We ran DFT-r2SCAN on the (011) surface of CaYAu2Ga4 (Amm2) (ending in Y over Au and, on the other side, ending in Ca over Au) and found that its mean E_surf is 1.15 J/m^2 and its mean direction-averaged surface stress (tensile positive) is 1.3 N/m. We ran DFT-r2SCAN on Sn2Mn3Ge(10-10) surface (P6/mmm, hexagonal) (Sn-terminated, with 2 Mn beneath and, on the other side, MnGe-terminated, with Sn beneath) and found that its mean E_surf is 1.04 J/m^2 and its mean direction-averaged surface stress (tensile positive) is 0.4 N/m.